DFT results

1. HfTaAlC (P-3m1, #164), P-3m1 atomic arrangement with 17% mixed pairs: DFT (PBEsol) (remark: doubtful: it includes the strain energy of another functional's geometry) energy relative to the P-3m1 order with 0% unlike pairs -19.81 meV/atom